Calculated properties

CeIrSi (I4<sub>1</sub>md) was studied in TM, where its formation energy per atom equals -0.9 eV/atom.